PBEsol on HSE06 geometries predicts that the point defect N_Al in 2H-AlN (charge +3, spin 1/2, about Cs symmetry, nucleus: Al with 4 N at 1.88 to 1.91 Å, 3.37 Å from the atom with the most spin) (remark: the isotropic part lacks core polarization) has an isotropic ²⁷Al hyperfine coupling a of 0.32 MHz and an axial ²⁷Al hyperfine coupling b (A∥ = a + 2b) of 0.57 MHz.

PBEsol on HSE06 geometries predicts that the point defect Ge_Al in corundum (Al2O3) (charge 0, spin 1/2, about C3 symmetry, nucleus: Al with 6 O at 1.84 to 1.98 Å, 2.85 Å from the atom with the most spin, mean of 3 alike) (remark: this charge is never the stable one; the isotropic part lacks core polarization) has an isotropic ²⁷Al hyperfine coupling a of -3.85 MHz and an axial ²⁷Al hyperfine coupling b (A∥ = a + 2b) of 0.43 MHz.